Simulation summary

| crystal | system | functional | remark | result |
|---|---|---|---|---|
| hydroxylated monoclinic HfO2(-111) slab carrying 2.3 bridging and 2.3 terminal OH groups per square nanometer | band of the bend of OH bonded to Hf (one mode per cell) at the reacting site before the step O-H* + SiMe3Cl → O-SiMe3* + HCl, 1.3 nm² cell | rev-vdW-DF2 | not checked against measurements | infrared band strength per cell for out-of-plane polarisation 23 km/mol |
| otherwise H-covered Si(001)-2×1 | band of the scissor of SiH2 bonded to C and Cl (one mode per cell) at the reacting site after the step SiH2Cl2(g) → SiH2Cl* + Cl* (at the two atoms of one dimer (bare Si and bare C)), 2.4 nm² cell | GGA-PBEsol | not checked against measurements; the product may have lower forms | infrared band strength per cell for out-of-plane polarisation 2.5 km/mol |
| β-Si3N4(0001) with NH2 and NH coverages of 6.0 and 6.0 nm⁻² | band of the wag of NH2 bonded to two Si (one mode per cell) at the reacting site before the step N-MoF5* + NH3 → N-MoF4(NH2)* + HF (earlier: MoF6 binds at N-H and loses F as HF; one surface proton had also moved), 1.5 nm² cell | r2SCAN+rVV10 | not checked against measurements | infrared band strength per cell for out-of-plane polarisation 15 km/mol |
| amorphous SiO2 with 4.1 OH per nm² | band of the bend of OH bonded to Si (the highest in wavenumber of 4 such; one mode per cell) at the reacting site before the step O-H* + SiMe2(NMe2)2 → O-SiMe(NMe2)2* + CH4, 1.5 nm² cell | GGA-PBEsol | not checked against measurements; one small patch, and a learned potential made the glass; rough, from few k-points | total in-plane IR intensity per cell (both components added) 200 km/mol |
| otherwise H-passivated (110) surface of Ge | band of the bend of GeH bonded to three Ge (4 modes per cell) at the reacting site before the step Si2H6(g) → Si2H5* + H* (at two bonded surface atoms (bare Ge and bare Ge)), 1.4 nm² cell | r2SCAN+rVV10 | not checked against measurements; this method's intensities are noisy on Si and Ge, and weak ones by twofold or more | infrared band strength per cell for out-of-plane polarisation 1.2 km/mol |
| amorphous Al2O3 with 7.2 OH per nm² | band of the Al-O stretch of OH bonded to Al (the highest in wavenumber of 3 such; one mode per cell), 1.1 nm² cell | r2SCAN+rVV10 | not checked against measurements; one small patch, and a learned potential made the glass | infrared band strength per cell for out-of-plane polarisation 49 km/mol |